{"formula": "clean Si(001)-(2×1) with rebonded SB steps", "case": "reaction AsH2C(CH3)3(g) → AsHC(CH3)3* + H* (dissociative adsorption) at the two atoms of the upper terrace's last dimer (bare Si and bare Si), 4.73 nm² supercell", "xc": "r2SCAN+rVV10", "remark": "a bare dimer is flat rather than buckled in some state; the steps were kept buckled, though a level form with spins is lower in some methods", "As-Si distance at the transition state (a bond that the reaction forms) [Å]": 2.39, "H-Si distance at the transition state (a bond that the reaction forms) [Å]": 2.17, "As-H distance at the transition state (a bond that the reaction breaks) [Å]": 1.63, "lower bound on the transition state's imaginary frequency [cm-1]": 751}